Relaxed structures from a DFT study of an adlayer of AlF on Al-terminated Ni2Al3(10-11)

They can include metastable forms and reference structures, such as a clean host or a free molecule. Learned potentials proposed many of the starting structures, and made any amorphous part.

A slab (Al75F15Ni30), relaxed in rev-vdW-DF2 with the first 50 atoms held:
120
Lattice="11.7163 0 0 -5.5533 10.3166 0 0 0 25" pbc="T T F"
Al 5.361 1.13 6
Al 1.908 3.193 6
Al -1.546 5.256 6
Al 6.716 7.32 6
Al 3.262 9.383 6
Al 2.685 0.572 6.107
Al 8.154 1.882 6.054
Al -0.769 2.635 6.107
Al 4.7 3.946 6.054
Al 7.493 4.698 6.107
Al 1.246 6.009 6.054
Al 4.039 6.762 6.107
Al -2.208 8.072 6.054
Al 0.585 8.825 6.107
Al 6.055 10.136 6.054
Ni 9.837 0.777 7.418
Ni 6.383 2.841 7.418
Ni 2.929 4.904 7.418
Ni -0.524 6.967 7.418
Ni -3.978 9.031 7.418
Ni 7.162 0.221 7.528
Ni 3.708 2.284 7.528
Ni 0.254 4.348 7.528
Ni -3.2 6.411 7.528
Ni 5.063 8.474 7.528
Al 2.598 0.427 8.839
Al -0.856 2.49 8.839
Al 7.407 4.553 8.839
Al 3.953 6.617 8.839
Al 0.499 8.68 8.839
Al 5.391 1.179 8.892
Al 8.184 1.932 8.946
Al 1.937 3.243 8.892
Al 4.73 3.995 8.946
Al -1.517 5.306 8.892
Al 1.276 6.059 8.946
Al 6.746 7.369 8.892
Al -2.178 8.122 8.946
Al 3.292 9.433 8.892
Al 6.085 10.185 8.946
Ni 7.074 0.074 10.257
Ni 3.62 2.138 10.257
Ni 0.166 4.201 10.257
Ni -3.287 6.264 10.257
Ni 4.975 8.328 10.257
Ni 0.945 1.582 10.366
Ni 9.207 3.645 10.366
Ni 5.753 5.708 10.366
Ni 2.299 7.771 10.366
Ni -1.155 9.835 10.366
Al 4.664 3.839 11.646
Al 1.187 5.937 11.628
Al 2.615 0.461 11.732
Al 5.425 1.211 11.721
Al 8.107 1.792 11.687
Al 1.976 3.305 11.707
Al 7.444 4.58 11.725
Al 3.977 6.652 11.693
Al -2.289 7.974 11.687
Al 0.496 8.699 11.705
Al 3.342 9.512 11.714
Al 6.012 10.026 11.69
Al -0.823 2.558 11.763
Al -1.489 5.354 11.765
Al 6.768 7.402 11.803
Ni 0.848 1.433 13.108
Ni 6.402 2.883 13.14
Ni 5.679 5.559 13.091
Ni 2.239 7.666 13.091
Ni 9.111 3.474 13.229
Ni 3.002 4.982 13.167
Ni -3.919 9.074 13.241
Ni -1.276 9.675 13.152
Ni 9.908 0.89 13.28
Ni -0.537 7.048 13.259
Al 5.236 1.205 14.422
Al 1.834 3.209 14.364
Al 1.218 5.894 14.372
Al 3.253 9.421 14.371
Al -1.64 5.251 14.482
Al 0.542 8.788 14.502
Al 2.611 0.493 14.611
Al 8.001 1.805 14.635
Al 4.65 3.947 14.574
Al 7.342 4.542 14.602
Al 4.067 6.706 14.552
Al 6.762 7.258 14.606
Al 6.128 10.121 14.645
Al -0.845 2.526 14.775
Al -2.282 8.042 14.777
Al -0.355 6.757 16.285
Al 2.225 7.73 16.299
Al 3.329 2.288 16.42
Al 0.32 4.232 16.435
Al 2.87 4.989 16.418
Al 4.956 8.712 16.371
Al 6.042 2.812 16.502
Al 0.362 10.257 16.613
Al 8.813 0.395 16.74
Al 8.256 5.903 16.688
Al 5.354 6.047 16.929
Al 1.283 0.269 17.065
Al 8.641 3.355 17.05
Al -2.068 8.467 17.452
Al -0.943 1.908 17.604
F 4.632 2.522 17.693
F 7.263 0.132 17.789
F 2.307 1.629 17.766
F 5.224 7.691 17.829
F -0.946 9.899 17.824
F 4.015 5.316 17.907
F 6.734 5.597 17.917
F 7.089 2.946 17.989
F 0.2 3.315 18.015
F -0.63 7.446 17.991
F 2.32 7.772 17.993
F -3.015 7.021 18.054
F -3.432 9.414 18.166
F 0.101 0.725 18.454
F 9.563 2.767 18.639

A slab (Al75F15Ni30), relaxed in rev-vdW-DF2 with the first 50 atoms held:
120
Lattice="11.7163 0 0 -5.5533 10.3166 0 0 0 25" pbc="T T F"
Al 5.361 1.13 6
Al 1.908 3.193 6
Al -1.546 5.256 6
Al 6.716 7.32 6
Al 3.262 9.383 6
Al 2.685 0.572 6.107
Al 8.154 1.882 6.054
Al -0.769 2.635 6.107
Al 4.7 3.946 6.054
Al 7.493 4.698 6.107
Al 1.246 6.009 6.054
Al 4.039 6.762 6.107
Al -2.208 8.072 6.054
Al 0.585 8.825 6.107
Al 6.055 10.136 6.054
Ni 9.837 0.777 7.418
Ni 6.383 2.841 7.418
Ni 2.929 4.904 7.418
Ni -0.524 6.967 7.418
Ni -3.978 9.031 7.418
Ni 7.162 0.221 7.528
Ni 3.708 2.284 7.528
Ni 0.254 4.348 7.528
Ni -3.2 6.411 7.528
Ni 5.063 8.474 7.528
Al 2.598 0.427 8.839
Al -0.856 2.49 8.839
Al 7.407 4.553 8.839
Al 3.953 6.617 8.839
Al 0.499 8.68 8.839
Al 5.391 1.179 8.892
Al 8.184 1.932 8.946
Al 1.937 3.243 8.892
Al 4.73 3.995 8.946
Al -1.517 5.306 8.892
Al 1.276 6.059 8.946
Al 6.746 7.369 8.892
Al -2.178 8.122 8.946
Al 3.292 9.433 8.892
Al 6.085 10.185 8.946
Ni 7.074 0.074 10.257
Ni 3.62 2.138 10.257
Ni 0.166 4.201 10.257
Ni -3.287 6.264 10.257
Ni 4.975 8.328 10.257
Ni 0.945 1.582 10.366
Ni 9.207 3.645 10.366
Ni 5.753 5.708 10.366
Ni 2.299 7.771 10.366
Ni -1.155 9.835 10.366
Al 2.627 0.479 11.733
Al 8.123 1.768 11.682
Al -0.823 2.519 11.739
Al 4.646 3.836 11.665
Al 7.419 4.544 11.676
Al 1.163 5.933 11.655
Al 3.919 6.596 11.652
Al 6.779 7.425 11.712
Al -2.288 7.991 11.652
Al 0.525 8.736 11.716
Al 5.998 10.032 11.677
Al 5.44 1.232 11.758
Al 1.958 3.307 11.779
Al -1.503 5.357 11.752
Al 3.323 9.452 11.799
Ni 5.675 5.57 13.03
Ni 0.871 1.393 13.149
Ni 9.133 3.508 13.139
Ni -0.526 7.077 13.134
Ni -1.243 9.692 13.09
Ni 9.897 0.808 13.238
Ni 2.171 7.646 13.157
Ni -3.942 9.128 13.226
Ni 6.474 2.878 13.262
Ni 2.925 5.03 13.332
Al 4.134 6.927 14.344
Al 6.717 7.359 14.376
Al 5.306 1.119 14.494
Al 1.869 3.154 14.501
Al 4.676 3.884 14.479
Al 7.464 4.728 14.461
Al -1.609 5.32 14.524
Al 1.002 5.946 14.51
Al 8.203 1.813 14.638
Al -0.844 2.518 14.581
Al -2.224 8.037 14.569
Al 3.172 9.456 14.62
Al 2.689 0.446 14.666
Al 0.471 8.685 14.674
Al 6.008 10.016 14.657
Al 2.951 5.221 16.026
Al 6.382 2.936 16.252
Al 5.643 5.761 16.341
Al 0.012 4.15 16.447
Al -3.473 6.689 16.406
Al 6.846 0.155 16.477
Al 1.072 1.629 16.553
Al 3.685 2.6 16.699
Al 8.916 4.031 16.701
Al 3.161 7.816 16.714
Al -1.213 9.025 16.909
Al -3.906 9.204 16.855
Al 0.63 6.859 17.03
Al 9.26 1.427 17.213
Al 5.228 9.785 17.183
F 3.093 4.2 17.525
F 5.202 2.616 17.711
F 0.318 2.829 17.74
F -0.034 10.098 17.733
F 2.575 1.712 17.776
F 8.682 5.544 17.761
F 0.297 5.303 17.877
F -0.743 7.586 17.939
F 4.415 8.31 17.912
F 7.782 0.662 17.998
F 5.74 5.78 18.03
F 1.892 7.645 18.086
F -2.52 9.451 18.074
F 9.189 2.956 18.216
F -5.074 9.523 18.301
